Computed values

When Sn at the Σ3 (111)[1-10] symmetric tilt grain boundary in bcc W (one solute atom per 0.70 nm²) is calculated with r²SCAN (remark: this method missed its lab check), the energy change on moving the solute from a substitutional site in bulk W to the most stable segregation site is -1.68 eV.